First-principles data

r2SCAN meta-GGA run on NaMnSeS in Pmmn, #59 finished: density = 3.87 g/cm³, energy above competing phases = -6 meV/atom, cohesive energy = 3.52 eV/atom
r²SCAN+rVV10 run on BAsO3 in Pbcm, #57 finished: density = 3.61 g/cm³, energy above competing phases = 61 meV/atom, cohesive energy = 5.46 eV/atom
r2SCAN meta-GGA run on CaTiAsH in P4/nmm finished: density = 3.96 g/cm³, energy above competing phases = 70 meV/atom, cohesive energy = 3.92 eV/atom, states at Fermi level = 0.46 per eV per atom
r2SCAN meta-GGA run on NaLuAg6O8 in Pm-3 finished: density = 7.59 g/cm³, energy above competing phases = 36 meV/atom, cohesive energy = 3.71 eV/atom, states at Fermi level = 0.39 per eV per atom
r2SCAN meta-GGA run on Zr2Fe9Si8 in P6/mmm, #191 finished: density = 6.18 g/cm³, energy above competing phases = 6 meV/atom, cohesive energy = 5.19 eV/atom, states at Fermi level = 0.51 per eV per atom
r2SCAN meta-GGA run on TiNbZn in Cm, #8 finished: density = 6.93 g/cm³, cohesive energy = 4.26 eV/atom, states at Fermi level = 0.698 per eV per atom
r2SCAN meta-GGA run on CsKFe2S4 in P2/c, #13 finished: density = 3.11 g/cm³, energy above competing phases = 4 meV/atom, cohesive energy = 3.90 eV/atom
r2SCAN meta-GGA run on Nb2FeB2 in Pbam, #55 finished: density = 7.61 g/cm³, cohesive energy = 6.63 eV/atom, states at Fermi level = 0.268 per eV per atom
r2SCAN meta-GGA run on BaCo2Ga2 in I4/mmm, #139 finished: density = 6.31 g/cm³, cohesive energy = 3.54 eV/atom, states at Fermi level = 0.143 per eV per atom
r2SCAN meta-GGA run on YbNiAl2 in Cmcm finished: density = 6.75 g/cm³, energy above competing phases = -29 meV/atom, cohesive energy = 4.05 eV/atom, states at Fermi level = 1.27 per eV per atom
r2SCAN meta-GGA run on Rb3Y2Ta3O12 in Cm, #8 finished: density = 6.89 g/cm³, energy above competing phases = 52 meV/atom, cohesive energy = 6.49 eV/atom
r²SCAN+rVV10 run on YMoSbO6 in P-42_1m, #113 finished: density = 5.24 g/cm³, cohesive energy = 5.86 eV/atom